Calculated properties

PBEsol predicts that α-manganese sulfate (+1.5% [010]/[100] shear strain) has a magnetization M of 0.83 μB per atom.